1. amorphous In-Ga-Zn-O (In:Ga:Zn = 3:1:1), O atom (bonded to 2 In and 1 Ga; 3.48 Å from the defect) at an O vacancy (charge 0; the missing O was bonded to 2 In and 1 Zn; nearest metals In at 1.3 Å, In at 2.2 Å, Zn at 2.8 Å, Ga at 3.2 Å and In at 3.5 Å): LAK on r2SCAN geometries (remark: such values missed their lab check; a learned potential made the glass; includes a lasting rearrangement of the glass) ¹⁷O quadrupole coupling constant (C_Q) 4.21 MHz
2. the aqueous equilibrium [Co(HO2)(H2O)5]²⁺ ⇌ [Co(O2)(H2O)5]⁺ + H⁺, ligand, in any protonation state: peroxide: r2SCAN-D4/SMD//B3LYP-D4 with 12 explicit outer waters (remark: the same calculation in ωB97M-V/SMD missed its lab check; the method's mean absolute error on like measurements is 2.6 log units; a ligand is largely a radical, so the oxidation state is only formal) negative base-10 logarithm of the acid dissociation constant at 25 °C -2.6
3. low quartz (silica), substitutional copper impurity at the silicon site (Cu_Si), charge 0, spin 3/2, about C2 symmetry, nucleus: O with 1 Si at 1.63 Å and 1 Cu at 1.79 Å, 1.79 Å from the atom with the most spin, mean of 2 alike: HSE Fermi contact hyperfine coupling a_iso of ¹⁷O -17.7 MHz, anisotropic ¹⁷O hyperfine coupling constant b (A∥ = a + 2b) -16.5 MHz, oxygen-17 quadrupole coupling constant (QCC) -7.19 MHz, η 0.60, spin density integrated over the atom's Voronoi cell 0.424 electrons, N_s↑ − N_s↓ in the atom's PAW sphere 0.009 electrons
4. isolated neutral C–Sb atom pair, pair energy minus the sum of the isolated-atom energies, lowest state found: scalar-relativistic Hartree-Fock (remark: not checked against measurements) interaction potential at an internuclear distance of 1.8 Å -1.020 eV
5. the gas-phase dissociative electron attachment e⁻ + ZnH(SiH3) → Zn(SiH3) + H⁻: ωB97M-V//ωB97X-D3(BJ) (remark: not checked against measurements) 0 K thermochemical threshold energy 2.49 eV
6. AlBrCl* → AlBr* + Cl* step on the Al-terminated γ-TiAl(110) slab: optB88-vdW//rev-vdW-DF2 (remark: this method puts whole depositions too far uphill) surface reaction energy ΔE, each adsorbate in its own cell 0.25 eV
7. gallium arsenide (GaAs), complex formed by a gallium vacancy and a substitutional oxygen impurity at the arsenic site (V_Ga–O_As), charge -1, spin 1/2, about Cs symmetry, nucleus: As with 4 Ga at 2.45 to 2.50 Å, 4.17 Å from the atom with the most spin, mean of 2 alike: DD-PBE0 on HSE06 geometries (remark: the isotropic part lacks core polarization) ⁷⁵As isotropic hyperfine coupling constant a_iso 15.1 MHz, ⁷⁵As anisotropic hyperfine constant b (A∥ = a + 2b) 15.3 MHz
8. Rh5Ge3 (Pbam), r²SCAN meta-GGA geometry, axes labelled b, a, c from longest to shortest: r2SCAN+SOC + Boltzmann transport with a constant mean free path (remark: not checked against measurements) Δρ_⊥/ρ_0 (orbital, averaged over three axes, Bλ = 100 T·nm) 2.2 %, Δρ_⊥/ρ_0 (orbital, averaged over three axes, Bλ = 1000 T·nm) 65 %, orbital magnetoresistance with field parallel to current (average of three axes, B times mean free path = 100 T nm) 0.75 %, orbital magnetoresistance with field parallel to current (average of three axes, B times mean free path = 1000 T nm) 16 %
9. body-centered tetragonal indium, r2SCAN-relaxed structure: r2SCAN+SOC + Boltzmann transport with a constant mean free path (remark: not checked against measurements) Δρ_⊥/ρ_0 (orbital, averaged over three axes, Bλ = 100 T·nm) 0.68 %, Δρ_⊥/ρ_0 (orbital, averaged over three axes, Bλ = 1000 T·nm) 17 %, orbital magnetoresistance with field parallel to current (average of three axes, B times mean free path = 100 T nm) 0.23 %, orbital magnetoresistance with field parallel to current (average of three axes, B times mean free path = 1000 T nm) 6.1 %
10. copper (Cu) (Fm-3m), substitutional lanthanum impurity (La_Cu): LAK + defect scattering theory dilute-limit defect resistivity per at.% 12.4 μΩ cm per at.%
11. Rh2Si (Pnma), (110) surface, outer planes as cut: Si/Rh/Rh/Rh at depths of 0.0/0.2/0.6/0.8 Å, axes: 5.5 × 3.9 × 7.4 Å: rev-vdW-DF2 (remark: not checked against measurements) E_vac − E_F 5.0 eV
12. asymmetric 43.1° grain boundary (3 -15 5)/(13 -9 3) (Σ37) in fluorite NiSi2: PBEsol + Landauer transport (remark: the same calculation in r2SCAN missed its lab check on pure metals' clean boundaries; a form of nearly equal energy has another resistance) specific resistance 3.14 fΩ m², R̄ (incident from (3 -15 5) grain) 64.0 %, R̄ (incident from (13 -9 3) grain) 65.1 %, area-normalized Landauer conductance 0.2053 ×10¹⁵ S/m²
13. regular Hf–O bond near the interface between amorphous InGaZnO4 and amorphous HfO2 on top of it, 1.5 Å into the amorphous HfO2 from interface 2, total charge 0, reaction: Hf-O + H2 → Hf-H + H-O: r²SCAN (remark: one path at one site in one model; not checked against measurements) relative energy of the initial state (zero: separated neutral site and H2 gas molecule) 1.46 eV, relative energy of the final state (zero: separated neutral site and H2 gas molecule) 1.86 eV
14. polar o-ZrO2 with 3.12% of the cations replaced by Mg and 1.56% of the O sites left vacant as compensation, zero external stress, random alloy modelled by one Zr31MgO63 SQS: LDA (remark: not checked against measurements) K_VRH 218 GPa, VRH shear modulus 103 GPa
15. scission of surface-bound C2H5 into surface-bound CH3 and CH2 on Ru(10-11): optB88-vdW//rev-vdW-DF2 (remark: the same calculation in rev-vdW-DF2 missed its lab check) barrier height from the adsorbed reactant to the transition state 0.94 eV
16. unpassivated silicon (100) in the p(2×2) tilted-dimer structure, Si atom (bonded to O and 3 C) of intact adsorbed SiMe3(OH), surface coverage 0.85 nm⁻²: r2SCAN+rVV10 (remark: at best metastable, as a reacted form is lower) d(Si–O) 1.75 angstrom, shortest Si-C bond distance 1.84 angstrom, Si-C bond length (max) 1.85 angstrom, vertical position with respect to the top non-H surface atom prior to adsorption 2.7 angstrom
17. polar orthorhombic (Pca21) Hf0.5Zr0.5O2 with Nb on 12.5% of the cation sites and compensating vacancies on 3.12% of the cation sites, stress-free, one quasi-random Zr14Hf13Nb4O64 cell, uniform polarization reversal with the polar and spacer layers swapping roles: GGA-PBEsol (remark: not checked against measurements) switching barrier E_b 55.4 meV per formula unit, energy of the polarization-reversed state with respect to the starting state, for a fixed dopant arrangement 10.1 meV per formula unit, spontaneous polarisation along c, taken as half the switched charge 57.1 μC/cm²
18. a free-standing (0001) film of 2 cation layers cut from wurtzite (P63mc) ZnO, 2×2 cell, with 1 × (O²⁻ added on the positive face and O²⁻ taken off on the negative face) per 36 Å² cell, faces named by its polarization as cut: r2SCAN+rVV10 (remark: not checked against measurements; the film left that phase as it relaxed, and what it became depends on the search; the phase may yet survive in DFT) surface excess stress per side of the slab, parallel to the 6.46 Å cell axis (negative if compressive) -1.86 N/m, excess stress per surface transverse to the 6.46 Å cell edge (positive values tensile) -1.80 N/m, absolute off-diagonal in-plane component of the excess stress tensor per face, with one axis along the 6.46 Å cell edge 0.00 N/m
19. Cl on O's site in amorphous In-Ga-Zn oxide (In:Ga:Zn = 3:2:1), at an O site originally bonded to Ga at 1.84 Å, In at 2.08 Å, In at 2.11 Å, Fermi level at the conduction band minimum, against ½Cl2 and ½O2: HSE (remark: a learned potential made the glass; not checked against measurements; one site in one model) defect formation energy E^f[X^q] for q = +1 1.85 eV
20. reaction Mo(EtCp)2* → Mo(cyclo[C(CHCH3)CHCHCHCH])(EtCp)* + H* on Mo(110): harmonic transition-state theory on rev-vdW-DF2 (remark: this method missed its lab check on barriers) log10 of the forward rate coefficient in s⁻¹ at 200 °C 8.2, log10 of the forward rate coefficient in s⁻¹ at 300 °C 9.1, log10 of the forward rate coefficient in s⁻¹ at 400 °C 9.7, log10 of the reverse reaction rate per site in s⁻¹ at unit coverages and 300 °C 3.7
21. isolated neutral Fe–Ru atom pair, lowest unrestricted SCF solution located: scalar-relativistic MP2 (remark: unlike r2SCAN's) number of excess majority-spin electrons at a distance of 1.5 Å 0.00
22. hydroxylated α-Al2O3(0001), with 15.3 bridging OH per nm², Ga atom (in C4H10Ga; bonded to 2 C, and to 2 O of the surface) of the adsorbed product of the step O-H* + GaEt3 → O-GaEt2* + C2H6, coverage 0.73 per nm²: PBEsol ΔSCF on r2SCAN+rVV10 geometries (remark: not checked against measurements; the product may have lower forms) core-level Ga 2p3/2 binding-energy shift (relative to Ga bonded to 3 C in gaseous GaEt3) -2.08 eV
23. formation of SiI2* and iPr-amd* from SiI2N(C(CH3)(NCH(CH3)2))(CH(CH3)2)* on the NiSi(111) surface terminated by Ni and Si atoms, iPr-amd: N,N'-diisopropylacetamidinate: r2SCAN+rVV10//rev-vdW-DF2 (remark: the same calculation in rev-vdW-DF2 missed its lab check; close to its periodic image, so may depend on the cell's size; further bonds break past the saddle) barrier height from the adsorbed reactant to the transition state 0.99 eV
24. amorphous In-Ga-Zn oxide (In:Ga:Zn = 1:1:2), O atom (bonded to 2 In and 2 Zn; 3.63 Å from the defect) at interstitial H (charge -1; as H on metal; nearest metals Zn at 1.7 Å, Zn at 1.7 Å, Ga at 2.5 Å, Zn at 3.0 Å and Ga at 3.2 Å): LAK on r2SCAN geometries (remark: such values missed their lab check; a learned potential made the glass; usually not the lowest form at this charge; the sign means little, as η is near 1) ¹⁷O quadrupole coupling constant (C_Q) -2.98 MHz